DFT results

Al2 S1 Se2 (space group Cm, monoclinic) / PET-OMAD-S (machine-learned potential) / atomic volume: 23.4 Å3/atom